## trigonal MoW3S3Se5 [P3m1], phosphorus atom occupying a selenium lattice site (site 1 of 5), site fraction 1/15
LDA results
remark: doubtful
total spin magnetic moment of the cell: 0.181 μ_B
largest single-site spin moment (m_max): 0.037 μ_B

## monoclinic HCrO2 [Cc], neutral oxygen interstitial, 32-atom simulation cell
r2SCAN+rVV10 results
total spin magnetic moment of the cell: 0.000 μ_B
largest single-site spin moment (m_max): 2.538 μ_B

## rhombohedral CuPt3Ca2 [R-3m], neutral antisite platinum on the copper sublattice, 24-atom simulation cell
r2SCAN+SOC results
electronic density of states near the Fermi level (within about 0.4 eV): 0.515 states/eV per atom

## rhombohedral Bi6AuPd [R-3], neutral gold monovacancy, 32-atom simulation cell
r2SCAN results
average displacement of first-nearest-neighbor atoms away from the defect site: -0.125 angstrom
largest displacement magnitude among host-lattice atoms: 0.328 angstrom

## triclinic Ga3VNb2F18 [P-1]
PBEsol results
density: 3.261 g/cm³
mean nearest-neighbour distance: 1.935 angstrom
lattice constant a: 6.241 angstrom
lattice constant b: 7.972 angstrom
lattice parameter c: 9.102 angstrom
mean separation ⟨d⟩ between niobium and its 6 closest neighbors: 1.908 angstrom

## orthorhombic In2CuPd5 [Pbam], neutral indium monovacancy, 32-atom supercell, referenced to the pure elements
SG4 results
remark: doubtful: it includes the strain energy of another functional's geometry
defect formation enthalpy ΔH_f: 3.7 eV

## tetragonal RuTa4 [I4/m]
PBEsol results
V/N: 17 Å3/atom

## monoclinic lanthanum yttrium sulfide (LaYS3) [P2_1/m], (110) face, 10.6-Å-thick slab
HISS results
calculated minimum direct band gap: 2.776 eV

## tetragonal RuMnScSi2 [I-4m2], (100) face, 3.9-Å-thick slab
r2SCAN results
electronic density of states near the Fermi level (within about 0.2 eV): 0.541 states/eV per atom
spin polarisation near the Fermi level: 41.27 %
largest single-site spin moment (m_max): 3.908 μ_B

## YRhSb [F-43m], (110) surface, 4.6 Å film
N12 results
surface formation energy: 1.1 J m-2

## orthorhombic PdSr2RaO5 [Immm]
r2SCAN results
electronic density of states near the Fermi level (within about 0.4 eV): 0.304 states/eV per atom

## triclinic Ge2SnSiO8 [P-1]
r2SCAN results
reciprocal of the direction-averaged inverse hole effective mass: 1.353 m_e
energy relative to the composition-weighted average of GeSiO4 and GeSnO4 in their P21/c forms: 39.33 meV atom⁻¹

## Al3Ag4, (100) film, ~11 Å slab cut parallel to {211} of the cubic parent structure, with Cu occupying the outermost Ag sites
HSE06 results
electronic density of states near the Fermi level (within about 0.2 eV): 0.329 states/eV per atom

## tetragonal Co2SrGeP [I4mm]
PBEsol+DMFT results
maximum long-time d-shell magnetic moment in the paramagnetic phase: 0.142 μ_B
maximum equal-time d-shell moment: 1.390 μ_B

## tetragonal In5TiZr4 [P4/mmm], (110) face, 6.5-Å-thick slab
r2SCAN results
calculated band-gap energy: 0.0 eV

## orthorhombic PtScMg [Pnma], (001) face, 4.1-Å-thick slab
LDA results
remark: doubtful
electronic density of states near the Fermi level (within about 0.2 eV): 0.572 states/eV per atom